Simulation summary

Task: estimate the ωB97X-D3(BJ) result for the gas-phase reaction NH3 + Si(OH)(OSiH3)3 → H2O + Si(NH2)(OSiH3)3 (second reactant: a molecular model of a lone silanol; surface modeled: silica).
Answer: first reactant's reacting H–N bond length 1.01 Å, Mayer bond order of the first reactant's reacting hydrogen–nitrogen bond 1.00, length of the silicon–oxygen bond that reacts in the second reactant 1.63 Å, Mayer's bond order for the reacting silicon-oxygen bond in the second-listed reactant 1.34 and Si Hirshfeld charge (reaction site, second reactant) 0.61 e

Task: estimate the ωB97X-V result for the transition state of the gas-phase reaction MoOCl4 + Si(NH2)(OSiH3)3 → Mo(NHSi(OSiH3)3)(OH)Cl4 (singlet path; second reactant: a molecular model of an amino group on oxide; surface modeled: silicon oxynitride).
Answer: r(H–N) for the bond being broken 1.51 Å, MBO of the breaking H–N bond 0.19, bond-forming Mo···N distance 2.14 Å, MBO of the forming Mo–N bond 0.75, bond-forming H···O distance 1.08 Å and MBO of the forming H–O bond 0.66

Task: estimate the ωB97X-D3(BJ) result for the gas-phase addition MoOCl4 + NH3 → Mo(NH2)(OH)Cl4.
Answer: interatomic distance of the former H–N bond in the product 3.78 Å, product Mayer bond order for the broken hydrogen–nitrogen bond 0.00, length of the newly formed Mo–N bond in the product 1.92 Å, product Mayer bond order for the newly created Mo–N bond 1.33, length of the newly formed H–O bond in the product 0.97 Å and product Mayer bond order for the newly created H–O bond 0.91

Task: estimate the ωB97X-D3(BJ) result for the transition state of the gas-phase reaction Si(CH3)3(N(CH3)2) + Si(OOH)(OSiH3)3 → Si(CH3)3(OOSi(OSiH3)3) + HN(CH3)2 (singlet path; second reactant: a molecular model of a hydroperoxide; surface modeled: silica).
Answer: bond-forming H···N distance 1.03 Å and MBO of the forming H–N bond 0.87

Task: estimate the ωB97X-D3(BJ) result for the transition state for the gas-phase addition reaction WOF$_4$ + N$_2$H$_4$ → W(NH$_2$NH)(OH)F$_4$ (along the singlet reaction coordinate).
Answer: r(H–N) for the bond being broken 1.33 Å, MBO of the breaking H–N bond 0.38, bond-forming W···N distance 2.17 Å, MBO of the forming W–N bond 1.21, bond-forming H···O distance 1.20 Å and MBO of the forming H–O bond 0.52

Task: estimate the ωB97X-D3(BJ) result for the transition state of the gas-phase reaction CoCp(CO) + cyclo[NHSiH2NHSiH2] → CoH(cyclo[NSiH2NHSiH2])Cp(CO) (triplet path; second reactant: a molecular model of a silazane ring of two Si; surface modeled: silicon nitride).
Answer: r(H–N) for the bond being broken 1.72 Å, MBO of the breaking H–N bond 0.15, bond-forming Co···H distance 1.46 Å, MBO of the forming Co–H bond 0.71, bond-forming Co···N distance 1.88 Å and MBO of the forming Co–N bond 0.80

Q: What does ωB97X-D3(BJ) give for the product complex of the gas-phase protolysis Rh(Me-amd)(CO)2 + HCl → RhCl(CO)2 + HMe-amd (singlet; HMe-amd: N,N'-dimethylacetamidine, Me-amd: N,N'-dimethylacetamidinate)?
A: The H-N bond distance (bond that forms during the reaction) is 1.01 Å and the H-N Mayer bond order (bond formed by the reaction) is 0.93.

Q: What does ωB97X-D3(BJ) give for the transition state of the gas-phase reaction Ru(chd)(CO)2 + cyclo[NHSiH2NHSiH2] → RuH(cyclo[NSiH2NHSiH2])(chd)(CO)2 (singlet path; second reactant: a molecular model of a silazane ring of two Si; surface modeled: silicon nitride; chd: 1,3-cyclohexadiene)?
A: The r(H–N) for the bond being broken is 1.59 Å, the MBO of the breaking H–N bond is 0.20, the bond-forming Ru···H distance is 1.60 Å, the MBO of the forming Ru–H bond is 0.64, the bond-forming Ru···N distance is 2.12 Å and the MBO of the forming Ru–N bond is 0.48.

Task: estimate the ωB97X-D3(BJ) result for the gas-phase reaction CoCp(CO) + cyclo[NHSiH2NHSiH2] → CoH(cyclo[NSiH2NHSiH2])Cp(CO) (second reactant: a molecular model of a silazane ring of two Si; surface modeled: silicon nitride) (remark: a structure keeps a stray imaginary mode).
Answer: length of the hydrogen–nitrogen bond that reacts in the second reactant 1.00 Å and Mayer's bond order for the reacting hydrogen-nitrogen bond in the second-listed reactant 0.96

Task: estimate the ωB97X-D3(BJ) result for the transition state of the gas-phase reaction NH3 + cyclo[NHSiH2NHSiH2] → NH2SiH2NHSiH2NH2 (singlet path; second reactant: a molecular model of a silazane ring of two Si; surface modeled: silicon nitride).
Answer: r(H–N) for the bond being broken 1.17 Å, MBO of the breaking H–N bond 0.65, r(Si–N) for the bond being broken 2.18 Å, MBO of the breaking Si–N bond 0.49, bond-forming H···N distance 1.46 Å and MBO of the forming H–N bond 0.31

Task: estimate the ωB97X-D3(BJ) result for the product complex of the gas-phase reaction Zr(N(CH3)2)4 + HOSiH2OSiH2OH → Zr(OSiH2OSiH2OH)(N(CH3)2)3 + HN(CH3)2 (singlet; second reactant: a molecular model of a pair of neighbouring silanols; surface modeled: silica).
Answer: H-N bond distance (bond that forms during the reaction) 1.02 Å and H-N Mayer bond order (bond formed by the reaction) 0.94

Q: What does ωB97X-D3(BJ) give for the transition state for the gas-phase addition reaction OsO$_4$ + NH$_3$ → OsO$_3$(NH$_2$)(OH) (along the singlet reaction coordinate)?
A: The r(H–N) for the bond being broken is 1.40 Å, the MBO of the breaking H–N bond is 0.34, the bond-forming Os···N distance is 2.19 Å, the MBO of the forming Os–N bond is 0.66, the bond-forming H···O distance is 1.12 Å and the MBO of the forming H–O bond is 0.62.

Q: What does ωB97X-D3(BJ) give for the gas-phase complex formed between MoO$_2$Br$_2$ and N$_2$H$_4$ prior to the addition step that gives MoO(NH$_2$NH)(OH)Br$_2$ (2S+1 = 1)?
A: The r_H–N (bond cleaved in the reaction) is 1.02 Å, the Mayer bond order for the hydrogen–nitrogen bond that undergoes cleavage in the reaction is 0.98, the Mo-N bond distance (bond that forms during the reaction) is 2.26 Å, the Mo-N Mayer bond order (bond formed by the reaction) is 0.53, the H-O bond distance (bond that forms during the reaction) is 2.53 Å and the H-O Mayer bond order (bond formed by the reaction) is 0.00.

Task: estimate the ωB97X-D3(BJ) result for the product complex of the gas-phase protolysis Rh(Me-amd)(CO)2 + HCOOH → Rh(HCOO)(CO)2 + HMe-amd (singlet; HMe-amd: N,N'-dimethylacetamidine, Me-amd: N,N'-dimethylacetamidinate).
Answer: H-N bond distance (bond that forms during the reaction) 1.02 Å and H-N Mayer bond order (bond formed by the reaction) 0.90

Q: What does ωB97X-D3(BJ) give for the complexed product pair [Si(OH)(OSiH$_3$)$_3$···N(CH$_3$)$_3$] from the reaction of HN(CH$_3$)$_2$ with Si(OCH$_3$)(OSiH$_3$)$_3$ in the gas phase (singlet; second reactant: a molecular model of a methoxy group; surface modeled: silica)?
A: The r_H–N (bond cleaved in the reaction) is 1.70 Å, the Mayer bond order for the hydrogen–nitrogen bond that undergoes cleavage in the reaction is 0.12, the r_C–O (bond cleaved in the reaction) is 3.54 Å, the Mayer bond order for the carbon–oxygen bond that undergoes cleavage in the reaction is 0.00, the H-O bond distance (bond that forms during the reaction) is 1.01 Å and the H-O Mayer bond order (bond formed by the reaction) is 0.85.

Q: What does ωB97X-D3(BJ) give for the gas-phase reaction SiCl3(CH2CH2CH3) + cyclo[NHSiH2NHSiH2] → SiCl2(CH2CH2CH3)(cyclo[NSiH2NHSiH2]) + HCl (second reactant: a molecular model of a silazane ring of two Si; surface modeled: silicon nitride) (remark: a structure keeps a stray imaginary mode)?
A: The length of the hydrogen–nitrogen bond that reacts in the second reactant is 1.00 Å and the Mayer's bond order for the reacting hydrogen-nitrogen bond in the second-listed reactant is 0.96.